## ZnMgO2 (110) (space group #123), 4.2-Å-thick slab
MACE-MPA-0 (machine-learned potential) results
specific surface energy: 0.7 J m-2